{"compound": "RuAl", "space_group": "Pm-3m", "system": "S trapped at a vacancy of Al, S next to 8 Ru and 6 Al", "method": "RPBE on rescaled r²SCAN geometries", "remark": "not checked against measurements; the lone vacancy reconstructs, with one Ru atom moved from its own site to a site of Al", "vacancy trapping energy of interstitial sulfur neglecting zero-point energy (positive when trapping is favorable) [eV]": 4.80, "energy released when the vacancy captures an interstitial S atom (positive if exothermic, with r²SCAN zero-point correction) [eV]": 4.84}
{"compound": "IrAl", "space_group": "Pm-3m", "system": "V_Al–S complex, S adjacent to 6 Ir and 2 Al", "method": "r²SCAN+rVV10 on rescaled r²SCAN geometries", "remark": "not checked against measurements; the real crystal is probably full of vacancies, unlike this ideal one; the small cell strains the interstitial, raising its energy", "vacancy trapping energy of interstitial sulfur neglecting zero-point energy (positive when trapping is favorable) [eV]": 3.43, "energy released when the vacancy captures an interstitial S atom (positive if exothermic, with r²SCAN zero-point correction) [eV]": 3.46}
{"compound": "TiAl", "space_group": "P4/mmm", "system": "S trapped at a vacancy of Al, S next to 8 Ti and 4 Al", "method": "r²SCAN+rVV10 on rescaled r²SCAN geometries", "remark": "not checked against measurements; run without spin, though r2SCAN would give the crystal moments", "vacancy trapping energy of interstitial sulfur neglecting zero-point energy (positive when trapping is favorable) [eV]": 3.33, "energy released when the vacancy captures an interstitial S atom (positive if exothermic, with r²SCAN zero-point correction) [eV]": 3.38}
{"compound": "CoAl", "space_group": "Pm-3m", "system": "S trapped at a vacancy of Co, S next to 8 Al and 6 Co", "method": "r²SCAN+rVV10 on rescaled r²SCAN geometries", "remark": "not checked against measurements; run without spin, though r2SCAN would give the crystal moments; the small cell strains the interstitial, raising its energy", "vacancy trapping energy of interstitial sulfur neglecting zero-point energy (positive when trapping is favorable) [eV]": 3.75, "energy released when the vacancy captures an interstitial S atom (positive if exothermic, with r²SCAN zero-point correction) [eV]": 3.80}